Calculated properties

When Mo3NiB3 (Cmcm) is calculated with DFT-r2SCAN, the plasma energy is 3.9 eV, the root mean square Fermi speed is 0.41 ×10⁶ m/s, the states of both spins at Fermi level is 0.36 per eV per atom, the electron phonon coupling lambda is 0.35, the transport electron phonon coupling is 0.36 and the phonon energy below which half of the transport coupling lies is 27 meV.